When the (40-41) twin boundary in WC-type MoP is calculated with DFT-r2SCAN (remark: not checked against measurements), the γ_GB is 1.449 J m-2 and the excess volume divided by interface area, δV is 0.27 Å.